r²SCAN predicts that a carbon–carbon defect pair (C_i–C_i) in diamond cubic elemental silicon (charge -1, C2h symmetry, atom: the defect's C with the shorter distance to its nearest Si, with 3 Si as neighbours) has an on-site force constant (stiffest axis, with all other atoms held) of 48.8 eV/Å², an on-site force constant (middle axis, with all other atoms held) of 19.8 eV/Å² and an on-site force constant (softest axis, with all other atoms held) of 2.37 eV/Å².
optB88-vdW//rev-vdW-DF2 gives an adlayer of NH on Ru(10-15) (1.35 nm² cell) (remark: at best metastable in rev-vdW-DF2) a mean formation energy per adsorbate (15.5 per nm², against NH3(g) and H2(g)) of 0.18 eV.
B3LYP-D4/C-PCM predicts that the third transition state in the aqueous cleavage of the Si-O bond of Si(OH)3-OAl(OH)2(H2O) (a cluster model of a silicate of Al) by HF (3 further explicit waters, etchant at 1 mol/L, associative path; at this point: H transfer) has a Si-O distance (bond to the leaving group) of 1.675 Å and a magnitude of the imaginary frequency of 448 cm-1.
DD-PBE0 on HSE06 geometries gives interstitial H next to interstitial H in Si2N2O in Cmc21 (charge +1, spin 1/2, about C1 symmetry) (remark: this charge is never the stable one) a net spin on all the H atoms of 0.81 electrons, a net spin on all the N atoms of 0.12 electrons, a net spin on all the O atoms of 0.07 electrons and a net spin on all the Si atoms of 0.00 electrons.
PBEsol ΔSCF on r²SCAN+rVV10 geometries predicts that a surface O atom (bonded to Si, and to Al of the adsorbate; accepting an H bond from O; 0.2 Å below the adsorbate-free surface's top heavy atom) beside the adsorbed product of the step O-AlMe2* + O3 → O-AlMe(CH2-OOOH)* (earlier: AlMe3 monomer binds at O-H and loses Me as CH4) on (101) surface of α-cristobalite SiO2 with a single-silanol density of 4.9 nm⁻² (0.61 nm⁻² coverage) (remark: its lab check passed, but had no case like this; the product may have lower forms) has a core-level O 1s binding energy (from the vacuum level of the adsorbate-free surface, calibrated to one measured line) of 537.05 eV and a core-level O 1s binding-energy shift (relative to the substrate's own line) of -0.89 eV.
r²SCAN gives a Hf atom (bonded to 6 O at 2.01 to 2.66 Å and 1 W at 2.92 Å; 2.5 Å into the amorphous HfO2 from the electrode's outer plane) in a stack of W(110)/amorphous HfO2/W(110) with an excess of 6.2 O atoms nm⁻² (remark: one small model of the interface; the stack has a lower, rebuilt form) a Bader charge of Hf (ground state) of 2.46 e and a gain of electrons on the atom with a core hole (in the bands within about 1 eV of the Fermi level) of 0.47.
HSE06 (partly with r²SCAN force constants) + T-matrix and Boltzmann transport gives sodium at the silicon position (NaSi) in β-trisilicon tetranitride in P6_3/m (direction-averaged, q = -3, n_def = 1e20 cm⁻³, carrier-phonon scattering not included) (remark: the same calculation in r2SCAN missed its lab check on dopants that give free carriers; the defect's scattering is probably a little low; this method makes the pure crystal's conductivity far too high) a lattice thermal conductivity at 300 K (with only the defect's force-constant change) of 63.2 W/(m K).
LAK on r²SCAN geometries predicts that an H atom (neighbours Zn at 1.62 Å (which has 4 O), In at 2.23 Å (4 O); nearest O at 2.76 and 2.97 Å) at an O vacancy holding one H (charge 0; as H on metal; the missing O was bonded to 1 In, 1 Ga and 1 Zn; nearest metals Zn at 1.9 Å, In at 2.3 Å, Ga at 3.2 Å, In at 3.7 Å and In at 3.8 Å) in a-InGaZnO4 (low density, 5.24 g/cc) (remark: not checked against measurements; a learned potential made the glass; it may ionize in a larger cell; this form is never the stable one in HSE06) has an isotropic ¹H hyperfine coupling of 28 MHz, a principal ¹H hyperfine value (smallest in size) of 27.5 MHz, a principal ¹H hyperfine value (middle in size) of 27.6 MHz and a principal ¹H hyperfine value (largest in size) of 29.0 MHz.
harmonic transition-state theory on RPBE//rev-vdW-DF2 gives the dissociation of adsorbed CH2CCHC into adsorbed CHCCHC and H on Ni/Si-terminated NiSi(010) (b < a < c setting) (remark: the surface itself rearranges) a log10 of the forward rate constant in s⁻¹ (200 °C) of 0.9, a log10 of the forward rate constant in s⁻¹ (300 °C) of 3.0, a log10 of the forward rate constant in s⁻¹ (400 °C) of 4.6 and a log10 of the backward rate constant in s⁻¹ (300 °C, per site at unit coverages) of 8.0.
ωB97M-V//r²SCAN+rVV10 predicts that the reaction Mg* + NbCl5(g) → [1 Nb in Mg's place, with 3 Cl adsorbed]* + MgCl2(g) at a top Mg atom (originally bonded to 5 O) on clean (100) surface of MgO (A = 1.41 nm² per surface cell) (remark: not checked against measurements) has a reaction energy of the conversion of -1.81 eV.
r²SCAN gives Cu at a Ni site of the [1-10] Σ9 (221) symmetric tilt grain boundary in NiAl with the CsCl structure (Ni-site substitution at the site of greatest compression, GB area per solute 0.74 nm²) (remark: not checked against measurements) a segregation energy from a substitutional site in bulk NiAl (negative if bound) of -0.36 eV.
r²SCAN+rVV10 predicts that a free-standing (101) film of 5 cation layers cut from tetragonal (P42/nmc) HfO2 (indexed on a 3.6 × 3.6 × 5.2 Å cell, with 6 H2O taken up on each face per 45 Å² cell) (remark: not checked against measurements) has a mean bond length of OH bound to 3 cations (at the surface) of 2.34 Å, a mean Bader charge of OH bound to 3 cations (at the surface) of -0.71 e, a mean Bader charge of H2O bound to no cations (at the surface) of 0.00 e, a mean bond length of H2O bound to 1 cation (at the surface) of 2.50 Å and a mean Bader charge of H2O bound to 1 cation (at the surface) of -0.02 e.
TASK on r²SCAN geometries gives indium-doped 3C-SiC (F-43m) with [In_Si] = 4.5×10²⁰ cm⁻³ (0.926% of that sublattice) (neutral dopants in a periodic supercell, undoped r2SCAN lattice parameters, without SOC) (remark: not checked against measurements; its carriers are neither clearly free nor bound; the valence band edge is ill-defined) a theoretical mean energy of the minority-spin impurity band in the gap (above the valence band edge) of 0.08 eV, a theoretical bottom of the minority-spin impurity band in the gap (above the valence band edge) of 0.05 eV, a theoretical top of the minority-spin impurity band in the gap (above the valence band edge) of 0.13 eV, a filling of the minority-spin impurity band in the gap of 63 %, a share on In of the minority-spin impurity band in the gap of 8 % and a share on In's neighbors of the minority-spin impurity band in the gap of 21 %.
HSE predicts that oxygen vacancy (V_O) in amorphous indium gallium zinc oxide with In:Ga:Zn = 1:1:4 (per-site values, averaged) (remark: a learned potential made the glass; not checked against measurements) has a lowest single-hop barrier (charge +2, the vacancy moves) of 0.63 eV.
transition-state theory on optB88-vdW//r²SCAN+rVV10 gives MoCl5 adsorbed on a full inhibitor layer of acetone (bound by acetone → C3H5O* + ½ H2; 4.6 per nm²), less one molecule per cell, on clean Mo(110) (supercell area 1.54 nm², p_gas = 10 Pa) (remark: not checked against measurements; the inhibitors move aside, over an unknown barrier; with estimated vibrations) a log10 of the equilibrium fractional coverage by the intact molecule, ignoring reactions (400 °C) of 0.0.
ωB97M-V//ωB97X-D3(BJ) gives the oxygen-transfer redox reaction OsO4(g) + CO(g) → OsO3(g) + CO2(g) (remark: spin-contaminated) a Eckart tunneling factor at the highest transition state (100 °C) of 1.9, a Eckart tunneling factor at the highest transition state (200 °C) of 1.5, a Eckart tunneling factor at the highest transition state (300 °C) of 1.3 and a Eckart tunneling factor at the highest transition state (400 °C) of 1.2.